Computed values

At the r²SCAN level, TlCaTiNbO₆ [R3] shows a heat of formation of -2.79 eV atom⁻¹.
According to r2SCAN+rVV10, GaAsHBr [Pmn21] has a heat of formation of -0.43 eV atom⁻¹.
At the r2SCAN+U level, Ac₂CuO₄ [P4/nmm] shows a heat of formation of -2.88 eV atom⁻¹.
At the r²SCAN level, CsBa₂Pd₂Si₁₅ [I4̄m2] shows a heat of formation of -0.21 eV atom⁻¹.